r²SCAN with spin-orbit coupling run on ullmannite-type IrSbSe finished: VB-edge spin splitting Δv from r2SCAN = 176 meV, conduction-band-edge spin splitting calculated with r²SCAN = 71 meV, valley splitting at the valence band maximum (r2SCAN) = 0.000 meV
r²SCAN with spin-orbit coupling run on orthorhombic NaTlS3 (Cmc21, no. 36) finished: VB-edge spin splitting Δv from r2SCAN = 20 meV, conduction-band-edge spin splitting calculated with r²SCAN = 211 meV, valley splitting at the valence band maximum (r2SCAN) = 20 meV